First-principles data

At the transition-state theory on r2SCAN+rVV10 (no better than guessing on published processes) level, the initial uptake of RuO4 after the inhibitor butylphosphonic acid (100 Pa; a full layer wherever it stays) on clean Ru(0001) vs. methylated amorphous SiO2 as a proxy for SiOCH, with Si-CH3 and OH densities of 2.8 and 1.4 nm⁻² (10 Pa precursor partial pressure) (remark: this method missed its lab check on sticking probabilities; first steps on ideal surfaces, not a film's selectivity; one patch of a glass that a learned potential made; the slab may have a lower form; this approach missed its lab check on selectivity; uptake on Ru(0001) may be too low; uptake on SiOCH may be too low) shows a log10 of the uptake rate on Ru(0001) over that on SiOCH (250 °C) of 2.0.